Computed values

Formula; Space group; System; Theory; Formation energy with Fermi level at valence band top (charge +3) [eV]; Formation energy with Fermi level at valence band top (charge +2) [eV]; Formation energy with Fermi level at valence band top (charge +1) [eV]; Formation energy with Fermi level at valence band top (charge 0) [eV]; Formation energy with Fermi level at valence band top (charge -1) [eV]
chalcopyrite BeSiN2; I-42d; C on N's site, in the growth that favours it most; r2SCAN with HSE06 band edges; 1.15; 1.17; 1.57; 2.55; 4.86